DFT results

r2SCAN on HSE06 geometries predicts that a carbon–lutetium defect pair (C_O–Lu_Hf) in m-HfO₂ (charge +2, spin 1/2, on the O site with 3 Hf at a mean 2.08 Å, about C1 symmetry, nucleus: Hf with 6 O at 2.03 to 2.28 Å and 1 C at 2.50 Å, 2.5 Å from the atom with the most spin) (remark: the isotropic part lacks core polarization) has an A_iso(¹⁷⁷Hf) of 58.1 MHz and a dipolar ¹⁷⁷Hf hyperfine coupling constant T (A∥ = a_iso + 2T) of 6.09 MHz.